[HSE06] Mg₃(BO₃)(CO₃)(OH) [P1̄]: calculated band gap = 7.14 eV